r2SCAN+D3(BJ) gives HfZr$_{2}$TiSe$_{8}$ [P2/m, #10] a mean spacing of the layers of 6.136 Å.
MACE-MPA-0 (machine-learned potential) gives a Tl-on-Pb substitution (Tl$_\text{Pb}$) in Pb$_{2}$SeTe [R$\bar{3}$m, #166] (1 of 14 replaced) a substitution energy of 0.39 eV.
PBE predicts that a (100)-oriented film of Ag$_{3}$Sn (film thickness ~7 Å) (remark: doubtful) has a density of states within about 0.2 eV of the Fermi level of 0.325 states/eV per atom.
r2SCAN+D4 predicts that Bi2In2As3Br3 [Cm] (remark: doubtful: the gap is so narrow that the bands may be inverted) has a hole mass (harmonic mean over directions) of 0.461 m_e.
LDA predicts that the (0001) surface of 4H-Ag [P63/mmc] (16.3 Å film) has a density of states within about 0.2 eV of the Fermi level of 0.289 states/eV per atom.
PBE gives a Mg-on-Zn substitution (Mg$_\text{Zn}$) in ZnPb [Pm$\bar{3}$m, #221] (1 of 16 replaced) a density of states within about 0.4 eV of the Fermi level of 0.474 states/eV per atom.
HSEsol gives a two-dimensional structure of Hf$_{2}$Se$_{3}$S (remark: doubtful: it includes the strain energy of another functional's geometry) an energy of mixing from HfSe2 and HfS2 as such sheets of 2.124 meV/atom.
PBE gives the (111) surface of PtAg3 [Pm-3m] (9.3 Å film) a density of states within about 0.2 eV of the Fermi level of 0.275 states/eV per atom.
Experimentally, Co (Fm-3m) has a mean surface energy of 2.282 J/m² (high temperature, near melting point). PBE gives the (001) surface of Co [Fm-3m] (8.7 Å film) (remark: doubtful: it includes the strain energy of another functional's geometry) a surface energy of 2.48 J/m2.
PBEsol predicts that the (100) surface of SiWO4 [Cmmm] (6.4 Å film) has a mean distance to the nearest neighbour of 1.826 Å, a distance between the film's outermost nuclei of 5.993 Å and a shortest distance between two atoms of 1.656 Å.
PBEsol+D3(BJ) gives an O-on-F substitution (O$_\text{F}$) (next to 3 Sn and 1 Sr) in SrSnF$_{4}$ [R$\bar{3}$m, #166] (1 of 16 replaced) (remark: doubtful: it includes the strain energy of another functional's geometry) a substitution energy of 2.61 eV.
PBE predicts that a neutral vacancy on the Al sublattice (V$_\text{Al}$) in AlSb (32-atom host supercell) has a mean outward shift of the defect site's first shell of neighbours of -0.336 Å and a largest shift of a host atom of 0.336 Å.
LDA predicts that TaNbAsP [Imm2, #44] has a density of states within about 0.2 eV of the Fermi level of 0.150 states/eV per atom and a mean Fermi velocity of 3.439 10⁵ m/s.
PBE predicts that the (11$\bar{2}$0) surface of TiMoC [P3m1, #156] (4.5 Å slab) has a density of states within about 0.2 eV of the Fermi level of 0.867 states/eV per atom.
In the lab, LiNbO3 (R3c) shows a C44 of 60 GPa (single crystal, constant field), a Poisson's ratio of 0.258 (trigonal, single crystal, 293 K, Hill average of single-crystal constants, adiabatic, resonance), a longitudinal speed of sound of 6.57 km/s (acoustic velocity for backward Brillouin scattering), a transverse speed of sound of 3.777 km/s (trigonal, single crystal, 293 K, Hill average of single-crystal constants, adiabatic, resonance) and a Debye temperature of 503 K (diffraction, niobium-rich crystal, X-ray Debye-Waller factor). PET-MAD-S 1.6 (machine-learned potential) predicts that ferroelectric LiNbO3 [R3c] has an elastic constant C44 of 53.68 GPa, a Poisson's ratio (Hill average) of 0.257, a longitudinal speed of sound in a polycrystal of 6.412 km/s, a transverse speed of sound in a polycrystal of 3.667 km/s and an elastic Debye temperature of 553.5 K.
PBEsol predicts that LaBi2 [Cmce] has a formation energy of -0.75 eV/atom.
r2SCAN+D3(BJ) predicts that the neutral Zr self-interstitial (Zr$_\text{i}$) in Hf$_{2}$ZrS$_{4}$Se$_{2}$ [C2/m, #12] (27-atom host supercell) has a largest shift of a host atom of 0.123 Å.
MS2 gives a Ge-on-Si substitution (Ge$_\text{Si}$) (next to 3 Co and 6 Ti) in TiCoSi [P$\bar{6}$2m, #189] (11.1% Ge-doped) a density of states within about 0.4 eV of the Fermi level of 0.615 states/eV per atom, a spin polarisation near the Fermi level of 12.52 %, a net spin moment of the cell of 2.911 μB and a largest spin moment on one atom of 0.348 μB.
LDA predicts that a Cu-on-Mg substitution (Cu$_\text{Mg}$) in MgSc$_{2}$Se$_{4}$ [I4$_{1}$/amd, #141] (1 of 4 replaced) has a substitution energy of 2.42 eV.
LDA gives a neutral Sn vacancy in BaSnF4 [P4/nmm] (24-atom cell, from the pure elements) (remark: doubtful: it includes the strain energy of another functional's geometry) a formation energy of 2.32 eV.
LDA gives the (10$\bar{1}$0) surface of InAlO$_{3}$ [P6$_{3}$/mmc, #194] (11.3 Å slab) (remark: doubtful: it includes the strain energy of another functional's geometry) a surface energy of 1.25 J/m2.
PBEsol gives Be$_{3}$Y$_{2}$As$_{4}$ [P$\bar{6}$m2, #187] a formation energy of -0.51 eV/atom.
PET-OMat-S (machine-learned potential) predicts that the (100) surface of GaAl4P5 [I-4] (8.6 Å film) has a surface energy of 1.42 J/m2.
PET-OMat-S (machine-learned potential) gives CoAu [P4/mmm, #123] a volume of 14.6 Å³/atom.
r2SCAN+D3(BJ) gives the (110) surface of TiMoN [I41md] (5.9 Å film) a density of states within about 0.2 eV of the Fermi level of 0.857 states/eV per atom.
LDA predicts that the (1 0 0) surface of Ag$_{2}$GeS$_{3}$ [Cmc2$_{1}$, #36] (17.5 Å slab) has an electron affinity of 4.95 eV.
LDA gives CrMo$_{5}$Si$_{2}$ [P$\bar{4}$m2, #115] (remark: doubtful: it includes the strain energy of another functional's geometry) a formation energy of -0.27 eV/atom.
PBEsol predicts that SrPt$_{5}$ [P6/mmm, #191] has a theoretical band gap of 0.00 eV.
PBEsol predicts that a neutral vacancy on the As sublattice (V$_\text{As}$) in InGa$_{2}$P$_{2}$As [Cm, #8] (36-atom supercell, referenced to the pure elements) has a formation energy of 3.09 eV.
PBE gives the (0 0 1) surface of CoFe [P2/c, #13] (8.0 Å slab) a work function of 3.95 eV.
PBE gives the (1 0 0) surface of CuBiOTe [P4/nmm, #129] (4.1 Å slab) a density of states within about 0.2 eV of the Fermi level of 0.140 states/eV per atom.
BLYP predicts that the (010) surface of SiGe [Cm] (4.0 Å film, hydrogen-capped) has an electron affinity of 2.73 eV.